Computed values

Task: estimate the vdW-DF3-opt1 result for monoclinic CdSbO2Cl (space group No. 11).
Answer: theoretical direct gap Eg,dir 2.567 eV

Task: estimate the HSEsol result for the Bi(Si) defect (next to 6 Pt and 3 Zr) in monoclinic Zr3Pt4Si4 (space group No. 12) (substituted fraction x = 1/12).
Answer: average DOS within approximately ±0.4 eV of the Fermi level 0.275 states/eV per atom

Task: estimate the LAK result for cubic Mg4SeO3 (space group No. 221).
Answer: hole conductivity effective mass (directional harmonic mean) 0.733 mₑ and median energy of optical transitions 9.287 eV

Task: estimate the DFT-HSE06 result for a thin film exposing the (100) face of ZrNb2C2 (with a thickness of about 10 Å, orientation given in the ordered crystal's own axes).
Answer: work function Φ 3.38 eV

Task: estimate the HISS result for hexagonal Sr5As3 (space group No. 193).
Answer: average DOS within approximately ±0.4 eV of the Fermi level 0.206 states/eV per atom

Q: What does DFT-r2SCAN give for orthorhombic CaBiO2I (space group No. 63)?
A: The a is 5.749 angstrom, the length of lattice vector b is 13.34 angstrom and the c is 5.667 angstrom.

Q: What does DFT-r2SCAN give for triclinic Bi8S9O3 (space group No. 1)?
A: The hole conductivity effective mass (directional harmonic mean) is 0.846 mₑ.

Task: estimate the DFT-r2SCAN result for the Hf(Zr) defect (site 3 of 5) in tetragonal ScZr12Zn3 (space group No. 123) (substituted fraction x = 1/24).
Answer: a 4.387 angstrom, c 17.60 angstrom, mean distance between the dopant and its 12 nearest neighbours 3.079 angstrom and volumetric strain based on volume per atom -0.132 %

Task: estimate the DFT-r2SCAN result for trigonal Si3CGe2 (space group No. 156).
Answer: a 3.655 angstrom, c 9.059 angstrom, D_calc 3.827 g/cc, average nearest-neighbor distance ⟨dNN⟩ 2.150 angstrom and shortest nearest-neighbor distance 1.903 angstrom

Q: What does DFT-r2SCAN give for the Se(Te) defect (site 1 of 3) in monoclinic ordered MoS1.25Te0.75 (space group No. 6) (substituted fraction x = 1/6)?
A: The theoretical widest gap in the density of states around EF is 0.742 eV and the theoretical HOMO-LUMO gap is 0.742 eV.

Task: estimate the DFT-HSE06 result for the Gd(La) defect in tetragonal LaIrAl3 (space group No. 107) (substituted fraction x = 1/5) (remark: doubtful: it includes the strain energy of another functional's geometry).
Answer: substitution energy E_sub 0.24 eV

Task: estimate the DFT-r2SCAN result for the neutral Rh(Mo) defect in cubic MoRh7 (space group No. 225) (calculated in a cell of 32 atoms).
Answer: average DOS within approximately ±0.4 eV of the Fermi level 1.172 states/eV per atom

Task: estimate the DFT (LDA) result for monoclinic ordered Cd0.2Zn0.8Se0.7S0.1Te0.2 (space group No. 5).
Answer: theoretical energy band gap 0.47 eV

Q: What does r2SCAN-L give for the In(Mg) defect (site 1 of 2) in high-pressure clinoenstatite (magnesium metasilicate) (substituted fraction x = 1/12) (remark: doubtful: it includes the strain energy of another functional's geometry)?
A: The substitution energy E_sub is 5.81 eV.

Task: estimate the rVV10 result for monoclinic HfNb2Se6 (space group No. 12).
Answer: atomic volume 23.6 Å³ per atom

Q: What does DFT-r2SCAN give for the (10-11) face of rhombohedral LaBiO3 (space group No. 148) (10.2 Å thick layer)?
A: The theoretical direct gap Eg,dir is 3.149 eV.

Task: estimate the DFT-HSE06 result for tetragonal Ba2Ca2As2O (space group No. 139).
Answer: theoretical widest gap in the density of states around EF 1.124 eV and theoretical HOMO-LUMO gap 1.124 eV

Task: estimate the DFT-r2SCAN result for orthorhombic Mo12PtGe3 (space group No. 47).
Answer: average DOS within approximately ±0.4 eV of the Fermi level 0.503 states/eV per atom

Task: estimate the DFT-HSE06 result for rhombohedral ordered AlP0.25Sb0.75 (space group No. 160).
Answer: theoretical widest gap in the density of states around EF 0.975 eV and theoretical HOMO-LUMO gap 0.975 eV

Task: estimate the DFT-r2SCAN result for the (11-20) face of trigonal LaYCu2O4 (space group No. 164) (3.7 Å thick layer).
Answer: EA 1.73 eV

Q: What does DFT (LDA) give for the Bi(W) defect in cubic wolfram (space group No. 229) (substituted fraction x = 1/32)?
A: The average DOS within approximately ±0.4 eV of the Fermi level is 0.519 states/eV per atom.

Q: What does HSE06+D3(BJ) give for the neutral V(Ge) defect (site 1 of 2) in monoclinic germanium carbide (space group No. 10) (calculated in a cell of 32 atoms)?
A: The theoretical widest gap in the density of states around EF is 0.430 eV and the theoretical HOMO-LUMO gap is 0.430 eV.

Q: What does PET-MAD-S 1.6+D3(BJ) (machine-learned potential) give for the (101) face of tetragonal digallium pentatelluride (space group No. 87) (15.4 Å thick layer)?
A: The specific surface energy is 0.44 J/m².

Q: What does PBEsol+DMFT give for hexagonal Co3PtNi3 (space group No. 176)?
A: The maximum dynamically screened moment of a d shell in the paramagnetic state is 1.074 Bohr magnetons, the largest equal-time local magnetic moment of any d shell is 1.715 Bohr magnetons and the quasiparticle mass renormalization is 2.468.